Computed values

Ba2Ag2Sn (space group C2/c), (010) surface, 12.6 Å film / r²SCAN / mean nearest-neighbour distance: 3.045 Å / geometric slab thickness excluding atomic radii: 11.44 Å / shortest interatomic distance d_min: 2.769 Å
CoPtCuAl5, thin film exposing the (110) face, about 8 Å thick, with Ti for the outermost Al / GGA-PBEsol / mean nearest-neighbour distance: 2.534 Å / vertical distance between the top and bottom atoms: 6.476 Å / distance from a substituent to the closest unsubstituted atom of the slab: 2.448 Å
Ga2PSb, thin film exposing the (010) face, about 7 Å thick ({11-20} on the underlying hexagonal axes), with In for the outermost Ga / GGA-PBEsol / mean nearest-neighbour distance: 2.594 Å / vertical distance between the top and bottom atoms: 5.918 Å / distance from a substituent to the closest unsubstituted atom of the slab: 2.582 Å
(110)-oriented Ti3MoGa2 surface (space group P4/mmm), 11.3 Å film / r²SCAN / mean nearest-neighbour distance: 2.687 Å / geometric slab thickness excluding atomic radii: 9.473 Å / shortest interatomic distance d_min: 2.639 Å